Computed values

Calculations on CsNaV2O6 (cesium sodium vanadium oxide) [C2/c] with DFT (r2SCAN) yield a ρ_calc of 3.51 g/cm^3, a formation energy with respect to competing phases of 10 meV atom⁻¹ and a cohesive energy of the solid of 5.33 eV per atom.
With DFT (r2SCAN), we obtain for Zn2AsI [I-42d] (carriers: holes, per-atom: 0.05) a SC transition temperature (r2SCAN, hole-doped, 0.05 h⁺/atom) of 1.0 K, a r2SCAN superconducting transition temperature from anisotropic theory with 0.05 holes per atom of 1.0 K, an electron-phonon coupling strength calculated with r2SCAN at a hole concentration of 0.05 per atom of 0.50 and a logarithmic average frequency of the Eliashberg function α²F(ω) from r2SCAN with 0.05 doped holes per atom of 8.5 meV.
Calculations on hexagonal TiB2 with DFT (r2SCAN) yield a shear modulus G of 268 GPa and an E of 599 GPa. In experiments on it, the shear modulus is 237 GPa (ceramic) and the Young's modulus is 560 GPa (hexagonal).
Calculations on Ir2TiAl intermetallic [I4/mmm] with DFT (r2SCAN) yield a bulk modulus B0 of 251 GPa.
With r2SCAN+U, with Nd³⁺ and U = 5 eV, we obtain for Nd2LuGa5O12 (neodymium lutetium gallium oxide) [I41/acd] (U: 5, valence: 3, element: Nd) a top of the occupied 4f states (r2SCAN+U) of -1.7 eV and a position of the lowest unoccupied 4f level (r2SCAN+U) of 5.4 eV.
With r2SCAN+rVV10, we obtain for B6Sb [R-3m] a shear modulus G of 147 GPa and an E of 342 GPa.
With DFT (r2SCAN), we obtain for Al2 La8 Lu1 O24 Sc5 [P-1] a shear modulus G of 87 GPa and an E of 221 GPa.
Calculations on RbCuSe (rubidium copper selenide) [P63/mmc] with r2SCAN+rVV10 yield a calculated energy gap of 0.55 eV.
With r2SCAN+U, we obtain for La2Gd2Cu2MnO10 [P21/c] (remark: without LO-TO splitting) a highest Γ-point phonon frequency of 673 cm-1.
With r2SCAN0, we obtain for Y3ScO6 [Ia-3] a calculated direct gap Eg^dir of 6.43 eV, a ρ_calc of 4.84 g/cm^3 and a formation energy with respect to competing phases of 30 meV atom⁻¹.
Calculations on a (100) slab of Tm3S4 (thulium sulfide) [I4/mmm] with r2SCAN+rVV10 yield a WF of 3.06 eV.
With DFT (r2SCAN), we obtain for a (001) slab of ScCuAl4 intermetallic [P4/mmm] a γ_surf of 1.45 J/m2.